Computed values

Q: What does r²SCAN+rVV10 give for ScTaO3S (P21/c)?
A: The density ρ is 7.02 g/cm3, the decomposition energy (negative if stable) is 28 meV/atom and the cohesive energy (E_coh) is 7.04 eV/atom.

Task: estimate the r²SCAN+rVV10 result for MgBeTe2 (I-42d).
Answer: density ρ 4.37 g/cm3, decomposition energy (negative if stable) 38 meV/atom and cohesive energy (E_coh) 3.38 eV/atom

Q: What does DFT (r2SCAN) give for WNi3Cu2 (P-3m1)?
A: The density ρ is 11.57 g/cm3, the decomposition energy (negative if stable) is 191 meV/atom, the cohesive energy (E_coh) is 4.81 eV/atom and the electronic density of states at the Fermi level N(EF) is 0.91 per eV per atom.

Q: What does DFT (r2SCAN) give for YScO2(O2) (P2/m)?
A: The density ρ is 4.67 g/cm3, the decomposition energy (negative if stable) is 66 meV/atom and the cohesive energy (E_coh) is 6.41 eV/atom.

Q: What does DFT (r2SCAN) give for TlAsO3 (P21)?
A: The density ρ is 5.83 g/cm3, the decomposition energy (negative if stable) is 49 meV/atom and the cohesive energy (E_coh) is 3.90 eV/atom.

Q: What does DFT (r2SCAN) give for Mg2NbN3 (C2/c)?
A: The density ρ is 4.14 g/cm3, the decomposition energy (negative if stable) is -165 meV/atom and the cohesive energy (E_coh) is 5.28 eV/atom.

Q: What does r²SCAN+U give for SrZnNiO3 (P21/m)?
A: The density ρ is 5.85 g/cm3 and the decomposition energy (negative if stable) is 70 meV/atom.

Q: What does DFT (r2SCAN) give for In2Ge (P-4m2)?
A: The density ρ is 6.58 g/cm3, the cohesive energy (E_coh) is 2.87 eV/atom and the electronic density of states at the Fermi level N(EF) is 0.34 per eV per atom.

Q: What does DFT (r2SCAN) give for Au2TiSi (Cmcm)?
A: The density ρ is 12.08 g/cm3, the decomposition energy (negative if stable) is 30 meV/atom, the cohesive energy (E_coh) is 4.42 eV/atom and the electronic density of states at the Fermi level N(EF) is 0.39 per eV per atom.

Q: What does DFT (r2SCAN) give for TiC (P63/mmc)?
A: The density ρ is 4.76 g/cm3, the cohesive energy (E_coh) is 6.90 eV/atom and the electronic density of states at the Fermi level N(EF) is 0.187 per eV per atom.
In the lab, TiC (Fm-3m) shows a density of 4.92 g/cm³ (298 K). In the lab, TiC (rock salt, Fm-3m) shows a cohesive energy of 7.3 eV per atom.

Q: What does DFT (r2SCAN) give for Sr2MnOS3 (P1)?
A: The density ρ is 3.55 g/cm3, the decomposition energy (negative if stable) is 59 meV/atom and the cohesive energy (E_coh) is 4.66 eV/atom.

Q: What does DFT (r2SCAN) give for Tl4TiO4 (P21/m)?
A: The density ρ is 7.64 g/cm3, the decomposition energy (negative if stable) is 12 meV/atom and the cohesive energy (E_coh) is 4.30 eV/atom.

Q: What does DFT (r2SCAN) give for NiAl3Ge3 (P-3m1)?
A: The density ρ is 4.57 g/cm3, the decomposition energy (negative if stable) is 12 meV/atom, the cohesive energy (E_coh) is 4.09 eV/atom and the electronic density of states at the Fermi level N(EF) is 0.14 per eV per atom.

Task: estimate the r²SCAN+rVV10 result for V2SiSe5 (P-1).
Answer: density ρ 5.13 g/cm3, decomposition energy (negative if stable) 107 meV/atom, cohesive energy (E_coh) 4.24 eV/atom and electronic density of states at the Fermi level N(EF) 0.24 per eV per atom

Q: What does r²SCAN+rVV10 give for Y2PtP2S (P-1)?
A: The density ρ is 6.56 g/cm3, the decomposition energy (negative if stable) is 95 meV/atom, the cohesive energy (E_coh) is 5.80 eV/atom and the electronic density of states at the Fermi level N(EF) is 0.21 per eV per atom.

Task: estimate the r²SCAN+rVV10 result for CuMnOSe (Pc).
Answer: density ρ 5.55 g/cm3, decomposition energy (negative if stable) 63 meV/atom, cohesive energy (E_coh) 4.35 eV/atom and electronic density of states at the Fermi level N(EF) 0.30 per eV per atom